1. MgPd5Au6 [Cmmm]: r²SCAN mean Bader charge on magnesium atoms 1.65 e, mean Bader charge on palladium atoms -0.03 e, mean Bader charge on gold atoms -0.25 e
2. CoS [P4/nmm]: r2SCAN+rVV10 mean Bader charge on cobalt atoms 0.55 e, mean Bader charge on sulfur atoms -0.55 e
3. Ni$_3$Zn$_2$Si [Cmmm, No. 65]: r²SCAN mean Bader charge on nickel atoms -0.34 e, mean Bader charge on zinc atoms 0.28 e, mean Bader charge on silicon atoms 0.45 e
4. Ca$_3$Ag [Pnma, No. 62]: r²SCAN mean Bader charge on calcium atoms 1.01 e, mean Bader charge on silver atoms -3.04 e
5. Sr$_3$TaP$_3$O [Pnma, No. 62]: r2SCAN+rVV10 mean Bader charge on strontium atoms 1.49 e, mean Bader charge on tantalum atoms 1.85 e, mean Bader charge on phosphorus atoms -1.67 e, mean Bader charge on oxygen atoms -1.33 e
6. MgAgAl$_3$ [P$\bar{1}$, No. 2]: r²SCAN mean Bader charge on magnesium atoms 1.55 e, mean Bader charge on silver atoms -1.55 e, mean Bader charge on aluminum atoms 0.00 e
7. YAgTe2 [P21/c]: r2SCAN+rVV10 mean Bader charge on silver atoms 0.16 e, mean Bader charge on yttrium atoms 1.84 e, mean Bader charge on tellurium atoms -1.00 e
8. YNiZn [Pmma, No. 51]: r²SCAN mean Bader charge on yttrium atoms 1.59 e, mean Bader charge on nickel atoms -1.10 e, mean Bader charge on zinc atoms -0.49 e
9. RbCuMnSe$_2$ [I$\bar{4}$m2, No. 119]: r²SCAN mean Bader charge on rubidium atoms 0.81 e, mean Bader charge on copper atoms 0.31 e, mean Bader charge on manganese atoms 1.04 e, mean Bader charge on selenium atoms -1.08 e
10. Sc$_5$Mg$_2$Cu$_2$Ag [P4/mbm, No. 127]: r²SCAN mean Bader charge on scandium atoms 1.33 e, mean Bader charge on magnesium atoms 0.59 e, mean Bader charge on copper atoms -2.73 e, mean Bader charge on silver atoms -2.36 e
11. LaZn$_4$Ga$_3$ [P4/mmm, No. 123]: r²SCAN mean Bader charge on lanthanum atoms 1.46 e, mean Bader charge on zinc atoms -0.02 e, mean Bader charge on gallium atoms -0.47 e
12. Tm3Os [Pnma]: r²SCAN mean Bader charge on thulium atoms 1.01 e, mean Bader charge on osmium atoms -3.02 e